Calculated properties

- gaseous HfCl(NH2)3, name: triamidochlorohafnium: binary-encounter-Bethe (BEB) theory on G0W0 levels//ωB97X-D3(BJ) (remark: not checked against measurements) total ionization cross section at an incident electron energy of 70 eV 16.9 Å², total ionization cross section at an incident electron energy of 100 eV 16.3 Å², total ionization cross section at an incident electron energy of 200 eV 12.9 Å², total ionization cross section at an incident electron energy of 500 eV 7.56 Å², total ionization cross section at an incident electron energy of 1000 eV 4.58 Å²
- a-GaZnO (Ga:Zn = 1:1), Zn atom (bonded to 4 O; 2.67 Å from the defect) at an O vacancy holding one H (charge +1; as H on metal; the missing O was bonded to 1 Ga and 3 Zn; nearest metals Ga at 1.9 Å, Zn at 2.1 Å, Zn at 2.7 Å, Ga at 2.8 Å and Zn at 3.1 Å): r2SCAN meta-GGA (remark: not checked against measurements; a learned potential made the glass; without the cell's charged background, about 0.2 eV higher per unit of positive charge; with the core hole its sign may differ) Zn 1s binding energy shift in the initial-state approximation, relative to the Zn mean in the pristine film 0.58 eV, initial-state Zn 1s core-level binding energy shift relative to the same atom in the defect-free structure 0.47 eV
- the reaction SiH3F* → SiH3* + F* on Si-terminated HfSi(210) (axes b < c < a): r2SCAN+rVV10//rev-vdW-DF2 (remark: the same calculation in rev-vdW-DF2 missed its lab check) intrinsic activation energy of the surface step, from the adsorbed reactant 0.63 eV, transition-state energy referenced to the vapour-phase reactant -0.91 eV
- HF adsorbed on Si-terminated MnP-type RhSi(011) (axes b < a < c) precovered with 10.1 F per nm², supercell area of 1.58 nm²: RPBE//rev-vdW-DF2 (remark: the same calculation in rev-vdW-DF2 missed its lab check on clean surfaces; the surface itself rearranges; the layer rearranges into a lower form than its reference; the layer has a lower arrangement that the search missed; may include a further rebuilding of the surface) surface binding energy of the adsorbate, Eb (negative if bound) 0.02 eV, adsorption energy penalty vs. the clean surface (positive = weaker binding) 0.13 eV
- amorphous HfO2 surface with OH at an areal density of 6.7 nm⁻², N atom (in C6H18N3Zr; bonded to 2 C and Zr; one of 3 alike) of the adsorbed product of the step O-H* + Zr(NMe2)4 → O-Zr(NMe2)3* + HNMe2, surface coverage 0.84 nm⁻²: r2SCAN+rVV10 (remark: one small patch, and a learned potential made the glass; the product may have lower forms) bonded N–C distance 1.45 Å, bonded N–Zr distance 2.09 Å, height relative to the topmost heavy atom of the surface before adsorption 1.4 Å
- pre-reaction complex of the gas-phase protolysis AlFI2 + HI → AlI3 + HF, multiplicity = 1: PW6B95-D3(BJ)//ωB97X-D3(BJ) (remark: not checked against measurements) enthalpy relative to the separated reactants at 298 K -34.5 kJ mol⁻¹
- hydroxylated (101) face of α-cristobalite SiO2 with 4.9 OH nm⁻² present as single silanols, band of the Hf-O stretch of OH bonded to Hf (mixed with the motion of the slab's own bonds; the highest in wavenumber of 3 such; one mode per cell) at the reacting site before the step Hf-O-H* + ZnEt2 → Hf-O-ZnEt* + C2H6 (earlier: HfCl4 binds at O-H and loses Cl as HCl, then H2O replaces the grafted group's Cl with OH, releasing HCl (three times)), 1.6 nm² surface cell: DFT (PBEsol) (remark: such values missed their lab check in r2SCAN+rVV10; less sure, as it couples to atoms that were held) ω_harm 699 1/cm
- reaction [Au(C2H3O2)(H2O)](aq) ⇌ [Au(C2H3O2)(OH)]⁻(aq) + H⁺(aq), ligand, in any protonation state: acetate: ωB97M-V/SMD//B3LYP-D4 with 12 explicit outer waters (remark: this method missed its lab check; the method's mean absolute error on like measurements is 1.6 log units) pK_a at 25 °C 7.4, standard Gibbs free energy change for the reaction at 25 °C 42.0 kJ mol⁻¹
- clean Ir(111), band of the Ir-C stretch of CH2 bonded to C and Ir (2 modes per cell) at the reacting site after the step ZnEt* → Zn* + Et* (earlier: ZnEt2 dissociates at its bond to Et), 1.0 nm² surface cell: r2SCAN+rVV10 (remark: such values missed their lab check in r2SCAN+rVV10; noisy force constants; the product may have lower forms) lowest harmonic frequency in the band 475 1/cm, upper end of the band's harmonic frequency range 481 1/cm
- single Rh dopant replacing a host atom 2.2 Å under the Ta(110) surface: r2SCAN+rVV10 on rescaled rev-vdW-DF2 geometries (remark: the same calculation in rev-vdW-DF2 missed its lab check on pure metals) E_f(Rh_Ta) with respect to solid Rh and Ta -0.97 eV, solute segregation energy (zero at the corresponding site 4.6 Å deep, negative where this site is more stable) 0.46 eV
- aqueous conversion of [Ge(C2H3NO2)(OH)3]⁻ (trigonal bipyramidal, singlet, ligand bound by 1 O on N and 1 carbonyl O) to [Ge(C2H4NO2)(OH)4]⁻ (trigonal bipyramidal, singlet, ligand bound by 1 O on N, protonated at amide N), balanced by liquid water; ligand, in any protonation state: acetohydroxamate: ωB97M-V/SMD//B3LYP-D4 with no outer waters (remark: not checked against measurements) change in standard Gibbs free energy at 25 °C 17.5 kJ mol⁻¹
- Mn at the coherent interface of Ir(111) with Ru(0001), one solute atom per 0.77 nm², matched at 1:1 surface cells, rotated by 0°, Ru strained by 0.5% and 0.5%: r2SCAN meta-GGA (remark: not checked against measurements; an idealized interface, with no sites tried inside the Ru; the conductor would break within itself first) solute free-surface segregation energy, Ir fracture surface vs bulk Ir substitutional site (negative if favourable) -0.32 eV
- hafnon (hafnium(IV) silicate), cobalt atom occupying a hafnium lattice site (Co(Hf)), charge -3, spin 1, about C2v symmetry, nucleus: O with 1 Si at 1.59 Å, 1 Hf at 2.11 Å and 1 Co at 2.27 Å, 2.27 Å from the atom with the most spin, mean of 2 alike: DD-PBE0 on HSE06 geometries isotropic part of the ¹⁷O hyperfine tensor -11.0 MHz, anisotropic part b of the ¹⁷O hyperfine interaction (A∥ = a_iso + 2b) -1.25 MHz, ¹⁷O CQ -2.83 MHz, ∫(ρ↑ − ρ↓) dV over the atom's Voronoi cell 0.010 electrons
- tetragonal (P42/nmc) ZrO2 with Y on 6.25% of the cation sites and W on 3.12% of the cation sites, stress-free, one quasi-random Zr29Y2WO64 cell: DFT (PBEsol) (remark: not checked against measurements) shortest lattice parameter of the pseudocubic cell 5.088 Å, bpc (apc ≤ bpc ≤ cpc) 5.088 Å, longest edge of the pseudocubic cell 5.179 Å
- antipolar Hf0.5Zr0.5O2, orthorhombic, SG 61 (Pbca), epitaxially strained to the (101) plane of the polar phase at -1% biaxial strain, in its own lowest-energy orientation, single Hf16Zr16O64 SQS: HSE06 on r2SCAN+rVV10 geometries (remark: not checked against measurements) energy relative to the polar orthorhombic Pca2_1 film -15.6 meV per formula unit
- one Ta atom on free-standing monolayer 1H-MoTe2 with O in place of one Te of the upper face: r2SCAN+rVV10 (remark: this method missed its lab check; the top is a crossing of two electronic states; the path crosses beside the opening) ΔETS for atom permeation, referenced to the gas-phase atom -2.20 eV, ΔETS for passing through the sheet (ref. bulk Ta) 6.10 eV, transition-state energy of through-layer migration, adatom on the pristine layer as reference 0.24 eV
- tungsten silicide [I4/mmm], freestanding (110) thin film (t = 2.95 nm), thickness of 13 atomic planes: PBEsol on rescaled r2SCAN geometries N(EF) 0.265 states/(eV atom)
- grain boundary diffusion of Ta along the Σ7 (321)[-111] symmetric tilt boundary in fcc Rh: RPBE (remark: the same calculation in r2SCAN missed its lab check) vacancy-mediated migration barrier of substitutional Ta on Rh sites along [-111], as an Ta–vacancy pair 0.88 eV, vacancy-mediated migration barrier of substitutional Ta on Rh sites along [1-45], as an Ta–vacancy pair 0.99 eV
- the reaction HI* → H* + I* on Co/Si-terminated CoSi(100) precovered with 6.0 I per nm², 1.17 nm² cell: RPBE//rev-vdW-DF2 activation barrier for the back reaction starting from separately adsorbed products 0.70 eV, transition-state energy referenced to the vapour-phase reactant 1.24 eV
- a shorted capacitor of polar (Pca21) ZrO2 (001) between Cr(110) electrodes, 8 cation planes thick, bcc Cr strained to fit the film, abrupt single-domain model, polarization counted from cubic fluorite: LDA on r2SCAN+rVV10 geometries (remark: not checked against measurements) Ez in the film (+z along the out-of-plane polarization) -0.8 MV/cm
- gaseous WClBr4, name: tetrabromochlorotungsten: CCSD(T)//ωB97X-D3(BJ) (remark: not checked against measurements) vertical ionization potential 8.36 eV, adiabatic ionization potential 8.32 eV, vertical electron affinity 3.26 eV, AEA 3.56 eV, VDE (anion) 3.60 eV
- dissociation of adsorbed AlH(CH3)2 into adsorbed AlH(CH3) and CH3 on the Al/Ni-terminated NiAl(110) surface bearing 2.4 cyclopentadienyl (Cp) per nm², supercell area of 1.64 nm²: optB88-vdW//rev-vdW-DF2 (remark: the same calculation in rev-vdW-DF2 missed its lab check on clean surfaces' barriers; the search may have missed a lower arrangement of the layer; any barrier to entering the layer is left out) transition-state energy referenced to the vapour-phase reactant -1.06 eV
- complex of added chlorine and a trivalent carbon center (back-bonded to three Si) near the interface in Al2O3-covered 4H-SiC(0001), depth 1.1 Å in the 4H-SiC, Al2O3 on C-face (000-1), interface 2: TASK (remark: one site in one model; shallow levels aren't counted; a lower structure may be missing; the passivant doesn't stay bonded at the defect; the defect moves or rebonds away from this site; its depth differs with its charge) equilibrium charge state for EF = E_VBM of 4H-SiC -1 e, lowest-formation-energy charge state at the 4H-SiC conduction band minimum -2 e
- CuAu-I ordered InGaAs2 [P-4m2], Au migration by the interstitial mechanism, an ordered alloy, path: the lowest for long-range travel within one plane, charge +1: r2SCAN meta-GGA (remark: a rival form or path lies close; not checked against measurements) migration barrier at a hydrostatic volumetric strain of -1.5% 0.451 eV, migration barrier at a hydrostatic volumetric strain of +1.5% 0.522 eV, diffusion barrier at -2% equibiaxial strain in the (001) plane 0.380 eV, diffusion barrier at +2% equibiaxial strain in the (001) plane 0.580 eV, activation energy for migration in the most favorable orientation, uniaxially stressed to -1% strain along [100] in tetragonal-cell indexing 0.416 eV, activation energy for migration in the most favorable orientation, uniaxially stressed to +1% strain along [100] in tetragonal-cell indexing 0.463 eV